HfSn3Se2S6, ultrathin sheet by PET-OMat-S (machine-learned potential) (remark: doubtful: the cell and its end members may not have kept one structure) -> energy of mixing from Sn2SeS3 and Hf2SeS3 as such sheets 27.40 meV/atom
HfSnSeS3, ultrathin sheet by HSE06 (remark: doubtful: it includes the strain energy of another functional's geometry) -> energy of mixing from Sn2SeS3 and Hf2SeS3 as such sheets 62.51 meV/atom